{"compound": "Si replacing Ti in a stack of amorphous HfO₂ and amorphous SiO₂ between TiN(001) electrodes, O excess 1.7 nm⁻²", "system": "in the electrode's outer plane at interface 1 (with the amorphous HfO2), at a site bonded to 5 N + 1 O, 8.6×10¹³ per cm²", "method": "PBEsol", "remark": "one site in one model; not checked against measurements", "formation energy at the electrode's Fermi level (against Si and hcp Ti) [eV]": 3.21}
{"compound": "monoclinic HfO₂", "space_group": "P2₁/c", "system": "Nb–C defect pair (Nb_{Hf}–C_{O}), ground-state structure at each charge state q", "method": "DD-r2SCAN", "remark": "the supercell may bias an open shell's anisotropy; not checked against measurements", "lowest principal value of the elastic dipole (positive if it expands the crystal) (charge -2, Fermi level at the valence band top) [eV]": 3.6, "middle principal value of the elastic dipole (positive if it expands the crystal) (charge -2, Fermi level at the valence band top) [eV]": 7.1, "highest principal value of the elastic dipole (positive if it expands the crystal) (charge -2, Fermi level at the valence band top) [eV]": 15.1}
{"compound": "Nb5 cluster adsorbed on graphene", "system": "minimum-energy configuration found, non-reacted with the surface", "method": "rev-vdW-DF2", "remark": "the same calculation in r2SCAN+rVV10 missed its lab check; the program warned about an electronic state", "binding energy per atom against free atoms (positive if bound) [eV]": 4.77}
{"compound": "addition reaction MoO₂Cl₂ + HCOOH → MoO(HCOO)(OH)Cl₂ in the gas phase", "method": "CCSD(T)//ωB97X-D3(BJ)", "remark": "not checked against measurements; its basis overbinds saddles with such heavy atoms, so the barrier is probably too low", "activation enthalpy at 298 K (from separated reactants, singlet path) [kJ/mol]": 22.5}
{"compound": "tetragonal (P42/nmc) HfO2 with Ce on 12.5% of the cation sites", "system": "clamped to the polar phase's (001) plane at 0% biaxial strain, in its own lowest orientation, one quasi-random Hf28Ce4O64 cell", "method": "r2SCAN", "remark": "the same calculation in r2SCAN+rVV10 missed its lab check; the tetragonal cell is distorted, and is tetragonal only on average", "energy relative to the polar Pca21 film [meV per formula unit]": 52.9}
{"compound": "Cu₂Al₃", "space_group": "P3̄m1", "system": "free-standing [0001] NW (diameter 1.09 nm), wire stoichiometry Al₁₉Cu₁₃, 32 atoms in the 1D unit cell, temperature 300 K, axial current flow", "method": "RPBE on rescaled r2SCAN geometries", "remark": "not checked against measurements", "ballistic conductance [G₀]": 7.34, "ballistic conductance per cross-sectional area [×10¹⁵ S/m²]": 0.588, "ratio to the bulk's ballistic conductance per area": 0.958, "ratio to the bulk's conductivity (at the same constant relaxation time)": 0.598}
{"compound": "zircon-type HfSiO₄", "system": "N–N defect pair (N_{O}–N_{O}), charge +1, spin 1/2, about C1 symmetry, nucleus: O with 1 Si at 1.61 Å and 2 Hf at 2.13 to 2.30 Å, 2.83 Å from the atom with the most spin", "method": "PBEsol on HSE06 geometries", "remark": "a lower, rearranged state exists", "isotropic ¹⁷O hyperfine coupling a [MHz]": -2.71, "axial ¹⁷O hyperfine coupling b (A∥ = a + 2b) [MHz]": -3.16, "net spin on the atom (in its Voronoi cell) [electrons]": 0.018}
{"compound": "Al₀.₂₅Ga₀.₇₅N grown pseudomorphically on GaN(0001)", "system": "Ga atom (bonded to 3 N at 1.88 Å and 1 H at 1.93 Å; bonded to the added H; 1.7 Å into the GaN from the interface at the Ga face (0001) of GaN) at interstitial H (charge +1; 0.2 Å into the Al0.25Ga0.75N from the interface at the Ga face (0001) of GaN) in a stack", "method": "PBEsol ΔSCF on HSE06 geometries", "remark": "atoms' shifts narrowly missed their lab check; one small model of the interface; the alloy is an ordered stand-in", "core-level Ga 2p binding-energy shift (relative to the mean line inside the GaN without the defect) [eV]": 1.09, "initial-state part of the Ga 2p shift (relative to the mean line inside the GaN without the defect) [eV]": 1.23, "final-state (screening) part of the Ga 2p shift (relative to the mean line inside the GaN without the defect) [eV]": -0.14}